We ran r2SCAN+rVV10 on Am3I8Pb (space group P3m1, #156) and found that its principal EFG component V_zz at the Pb site is 1.60 ×10²¹ V/m² and its EFG asymmetry parameter η at the Pb site is 0.00. We ran r2SCAN+rVV10 on CdCl5CsSn (space group C2/c, #15) and found that its principal EFG component V_zz at the Sn site is -9.37 ×10²¹ V/m² and its EFG asymmetry parameter η at the Sn site is 0.19. When As3Ni2Ti4 (space group Amm2, #38) is calculated with r2SCAN, the principal EFG component V_zz at the Ni site is 1.13 ×10²¹ V/m², the EFG asymmetry parameter η at the Ni site is 0.37, the magnitude of C_Q(Ni) is 4.43 MHz and the Ni NQR frequency ν_NQR (highest line) is 2.26 MHz. We ran r2SCAN+rVV10 on SeTeZr (space group C2/m, #12) and found that its principal EFG component V_zz at the Zr site is -2.86 ×10²¹ V/m², its EFG asymmetry parameter η at the Zr site is 0.22, its magnitude of C_Q(Zr) is 12.2 MHz, its Zr NQR frequency ν_NQR (highest line) is 3.62 MHz, its principal EFG component V_zz at the Te site is -4.52 ×10²¹ V/m² and its EFG asymmetry parameter η at the Te site is 0.83. When Br4MgNaTl (space group P2_1/m, #11) is calculated with r2SCAN+rVV10, the principal EFG component V_zz at the Na site is -0.48 ×10²¹ V/m², the EFG asymmetry parameter η at the Na site is 0.57, the magnitude of C_Q(Na) is 1.21 MHz, the Na NQR frequency ν_NQR (highest line) is 0.636 MHz, the principal EFG component V_zz at the Tl site is -6.86 ×10²¹ V/m² and the EFG asymmetry parameter η at the Tl site is 0.40. When C10H16CuIN4Se2 (space group C2/c, #15) is calculated with r2SCAN+rVV10, the principal EFG component V_zz at the Cu site is 7.17 ×10²¹ V/m², the EFG asymmetry parameter η at the Cu site is 0.31, the magnitude of C_Q(Cu) is 38.1 MHz, the Cu NQR frequency ν_NQR (highest line) is 19.4 MHz, the principal EFG component V_zz at the Se site is 55.1 ×10²¹ V/m² and the EFG asymmetry parameter η at the Se site is 0.45. When SeTeTi (space group C2/m, #12) is calculated with r2SCAN+rVV10, the principal EFG component V_zz at the Se site is 2.95 ×10²¹ V/m² and the EFG asymmetry parameter η at the Se site is 0.88. When Li2Mg2PdRuSn2 (space group P-4m2, #115) is calculated with r2SCAN, the principal EFG component V_zz at the Mg site is -0.43 ×10²¹ V/m², the EFG asymmetry parameter η at the Mg site is 0.87, the magnitude of C_Q(Mg) is 2.06 MHz, the Mg NQR frequency ν_NQR (highest line) is 0.556 MHz, the principal EFG component V_zz at the Ru site is -0.66 ×10²¹ V/m² and the EFG asymmetry parameter η at the Ru site is 0.00. We ran r2SCAN+rVV10 on AgBaPuSe3 (space group Cmcm, #63) and found that its principal EFG component V_zz at the Ag site is 2.47 ×10²¹ V/m², its EFG asymmetry parameter η at the Ag site is 0.98, its principal EFG component V_zz at the Ba site is -1.46 ×10²¹ V/m², its EFG asymmetry parameter η at the Ba site is 0.19, its magnitude of C_Q(Ba) is 8.34 MHz and its Ba NQR frequency ν_NQR (highest line) is 4.19 MHz. We ran r2SCAN+U on Na2VCl6 (space group P21/c) and found that its principal EFG component V_zz at the Na site is 0.41 ×10²¹ V/m², its EFG asymmetry parameter η at the Na site is 0.47, its magnitude of C_Q(Na) is 1.03 MHz, its Na NQR frequency ν_NQR (highest line) is 0.534 MHz, its principal EFG component V_zz at the V site is 9.18 ×10²¹ V/m² and its EFG asymmetry parameter η at the V site is 0.25. We ran r2SCAN on FeBeSi (space group I4mm) and found that its principal EFG component V_zz at the Si site is -3.72 ×10²¹ V/m² and its EFG asymmetry parameter η at the Si site is 0.00. When Ag14SiZn (space group Amm2, #38) is calculated with r2SCAN, the principal EFG component V_zz at the Zn site is 1.20 ×10²¹ V/m², the EFG asymmetry parameter η at the Zn site is 0.25, the magnitude of C_Q(Zn) is 3.53 MHz, the Zn NQR frequency ν_NQR (highest line) is 1.05 MHz, the principal EFG component V_zz at the Si site is -0.78 ×10²¹ V/m² and the EFG asymmetry parameter η at the Si site is 0.34.